{"compound": "TiAu₂Zn₂", "space_group": "Cmcm, no. 63", "method": "GGA-PBEsol", "Debye temperature from elastic wave velocities [K]": 234.6}
{"compound": "AgAu₇CuSn₂", "space_group": "Cm, no. 8", "method": "PET-OMat-S (machine-learned potential)", "Debye temperature from elastic wave velocities [K]": 130.6}
{"compound": "Ca3SO5", "space_group": "Imm2", "method": "HISS", "Debye temperature from elastic wave velocities [K]": 471.9}
{"compound": "LaPSe", "space_group": "Pnma, no. 62", "method": "PET-OMAD-S+D3(BJ) (machine-learned potential)", "Debye temperature from elastic wave velocities [K]": 238.2}
{"compound": "NbNi₃", "space_group": "P6₃/mmc, no. 194", "method": "HSEsol", "Debye temperature from elastic wave velocities [K]": 494.9}
{"compound": "Cs₂AgCuO₄", "space_group": "Amm2, no. 38", "method": "GGA-PBEsol", "Debye temperature from elastic wave velocities [K]": 186.8}
{"compound": "Sn₅CdTe₅Se", "space_group": "Cm, no. 8", "method": "PET-MAD-S 1.6 (machine-learned potential)", "Debye temperature from elastic wave velocities [K]": 139.8}
{"compound": "Sr₄IrPt₃Si₄", "space_group": "I4̄2m, no. 121", "method": "PET-MAD-S 1.6 (machine-learned potential)", "Debye temperature from elastic wave velocities [K]": 167.3}
{"compound": "HfZrAuAg", "space_group": "P4mm, no. 99", "method": "GGA-PBEsol", "Debye temperature from elastic wave velocities [K]": 275.6}
{"compound": "LaRhSi₂", "space_group": "Cmcm, no. 63", "method": "GGA-PBEsol", "Debye temperature from elastic wave velocities [K]": 357.0}
{"compound": "MgPtO3", "space_group": "R3c", "method": "GGA-PBEsol", "Debye temperature from elastic wave velocities [K]": 492.2}
{"compound": "ZrBi", "space_group": "P4/nmm, no. 129", "method": "SG4", "Debye temperature from elastic wave velocities [K]": 244.8}